1. hexagonal Cu2Y2Te [P-6m2, #187]: TPSS DOS within ~0.4 eV of EF 0.619 states/eV per atom
2. orthorhombic AlNi6Ti5 [Immm, #71]: GGA-PBEsol DOS within ~0.4 eV of EF 1.097 states/eV per atom
3. tetragonal Ir2TaTi [P4/mmm, #123], Nb_{Ta}, 1 in every 8 substituted: GGA-PBEsol DOS within ~0.4 eV of EF 0.635 states/eV per atom
4. monoclinic GaIn6 [C2/m, #12]: WC DOS within ~0.4 eV of EF 0.390 states/eV per atom
5. tetragonal Pd6MnTa [P4/mmm, #123], Ti_{Ta}, 1 in every 4 substituted: GGA-PBEsol DOS within ~0.4 eV of EF 0.530 states/eV per atom, near-EF spin polarization 21.73 %, net spin magnetisation per cell 17.71 μ_B, maximum local spin moment 4.026 μ_B
6. Ti3Bi [C2/c], Hf substituting for Ti (10-fold site), 1 in 24: HSE DOS within ~0.4 eV of EF 0.680 states/eV per atom
7. monoclinic FeMnSe2F2 [Pm, #6]: r2SCAN+rVV10 DOS within ~0.4 eV of EF 0.464 states/eV per atom, near-EF spin polarization -7.08 %, maximum local spin moment 4.104 μ_B
8. Sn2Ge5 [P1], neutral Sn vacancy (site 1 of 4), 28-atom cell: GGA-PBEsol DOS within ~0.4 eV of EF 0.267 states/eV per atom